First-principles data

gas-phase reaction SbH2Et → SbH2 + Et; PBE0-D3(BJ); length of the Sb-C bond to the dissociating ligand before dissociation 2.169 Å; total Wiberg-Mayer bond order to the dissociating ligand 0.96; inverse compliance constant of the breaking bond 195 N/m; Σq_Bader over the atoms of the leaving ligand, reactant state -0.30 e; electronic bond dissociation energy without fragment relaxation 266 kJ mol⁻¹
gas-phase reaction Sb(iBu)3 → Sb(iBu)2 + iBu; PBE0-D3(BJ); length of the Sb-C bond to the dissociating ligand before dissociation 2.180 Å; total Wiberg-Mayer bond order to the dissociating ligand 0.92; inverse compliance constant of the breaking bond 190 N/m; Σq_Bader over the atoms of the leaving ligand, reactant state -0.34 e; electronic bond dissociation energy without fragment relaxation 279 kJ mol⁻¹
gas-phase reaction Sb(tBu)3 → Sb(tBu)2 + tBu; PBE0-D3(BJ); length of the Sb-C bond to the dissociating ligand before dissociation 2.224 Å; total Wiberg-Mayer bond order to the dissociating ligand 0.86; inverse compliance constant of the breaking bond 160 N/m; Σq_Bader over the atoms of the leaving ligand, reactant state -0.31 e; electronic bond dissociation energy without fragment relaxation 240 kJ mol⁻¹